First-principles data

crystal & case & functional & remark & quadrupole interaction constant C_Q of the ⁷¹Ga nucleus [MHz] \\
\hline
amorphous InGaZnO4 (cooled at 270 K/ps) & Ga atom (bonded to 4 O at 1.77 to 1.92 Å), defect-free, quenched sample 5 & r2SCAN with semicore states & such values missed their lab check; a learned potential made the glass & 30.3 \\